Calculated properties

With r2SCAN+D3(BJ), we obtain for C3H9ClGe [P21/m] a volume per atom of 11.0 Å³ per atom.
Calculations on Pd3Fe7 [C2/m] (spins alternating (010) planes) with r2SCAN yield a volume per atom of 13.2 Å³ per atom.
With vdW-DF-cx, we obtain for TiMoSe4 [Cmm2] (on the lattice of WMoSe4) a calculated bandgap energy of 0.00 eV.
Calculations on Cs2AuBi [Cmcm, orthorhombic] (+1.5% biaxial strain in the (001) plane) with HSE06 yield a maximum distance from Bi to its first-shell neighbors of 2.749 Å and a lattice strain Δd/d_0 of the (001) planes of -1.546 %.
With GLLB-SC, we obtain for N [C2/m, monoclinic] (at 1.5 GPa) (remark: doubtful: the differences between the cells may be largely numerical noise or rounding) an electron effective mass of 1.83 m_e.
Calculations on Pd7Sn3 [C2/m] with PET-OMat-S (machine-learned potential) yield a volume per atom of 17.0 Å³ per atom.
Calculations on Mg6Ag2Ga [P-3m1, trigonal] with revTPSS (remark: doubtful: it includes the strain energy of another functional's geometry) yield a heat of formation of -0.11 eV/atom.
Calculations on TaIr2Al5 [I4/mmm, tetragonal] with HSE06 yield a heat of formation of -0.74 eV/atom.
With r2SCAN+rVV10, we obtain for AlBN2 [Pmm2, orthorhombic] a maximum distance from Al to its first-shell neighbors of 1.808 Å.
With RPA@r2SCAN, we obtain for NbTa3B4 [Pmm2] a heat of formation of -0.86 eV/atom.
Calculations on NiRu7 [Fm-3m, cubic] with HSE06 yield a calculated bandgap energy of 0.00 eV.
With BEEF-vdW, we obtain for VCrFe4 [F-43m] (remark: doubtful) a heat of formation of 0.12 eV/atom.
Calculations on Ni3Se2 [Cmcm] (on the lattice of Ni3S2) with PBEsol+DMFT yield a maximum long-time d-shell magnetic moment in the paramagnetic phase of 0.118 μ_B, a maximum equal-time d-shell moment of 0.997 μ_B and a quasiparticle mass enhancement 1/Z of 1.371.
Calculations on Pb4CdS3Se2 [I4mm, tetragonal] with revTPSS yield a hole conductivity effective mass (directional harmonic mean) of 0.237 m_e.
Calculations on pyrochlore Bi2Sn2O7 [Fd-3m, cubic] with HSE06 yield a calculated smallest direct gap of 4.240 eV.
With r2SCAN, we obtain for InCu2Sb [P4/mmm] a density of states within about 0.2 eV of the Fermi energy of 0.427 states/eV per atom and a Fermi velocity averaged over the Fermi surface of 9.805 10⁵ m/s.